Calculated properties

Q: What does HSE06+D3(BJ) give for interstitial O near the interface of amorphous HfO2 on monolayer WS2 (0.3 Å into the monolayer WS2 from interface 1, bonded to 3 Hf at charge +1, bonded to 3 Hf at charge -2) (remark: one site in one model; shallow levels aren't counted; includes a wider rearrangement of the stack; the defect moves or rebonds away from this site; its depth differs with its charge)?
A: The stable charge q (E_F at the ML WS₂ VBM) is 0.00 e and the most stable charge state for E_F at the CBM of single-layer WS₂ is -2 e.